DFT-LDA predicts that CdPbS2 [#59] has a V/N of 22.3 Å3/atom.

PW91 predicts that AgNaO [#123] (at p = 2.5 GPa) (remark: doubtful) has a DOS within ~0.2 eV of EF of 0.121 states/eV per atom.

r²SCAN gives Ti2RuFeO6 [#146] a calculated bandgap energy of 0.85 eV.

PBE+U predicts that LiFeC2O6 [#155] (uniaxially strained by -0.75% along [0001]) has a largest on-site spin moment of 4.219 μB.

GGA-PBEsol predicts that ZrMoO4F2 [#47] has a DOS within ~0.2 eV of EF of 0.238 states/eV per atom.

DFT-LDA predicts that Li7TaO6 [#146] (uniaxially strained by +4.5% along [0001]) has an effective mass of electrons of 2.04 m₀.

GGA-PBE gives Cd2STe [Cm] a length of lattice vector a of 16.40 Å, a lattice constant b of 4.448 Å, a c-axis length of 7.677 Å, a density ρ of 5.154 g/cm³, a ⟨dNN⟩ of 2.658 Å and a conventional unit cell angle β of 117.8 degrees.

PBE+D3(BJ) predicts that WMoS4 [#187] (at p = 3 GPa) has a volumetric strain of -4.561 %.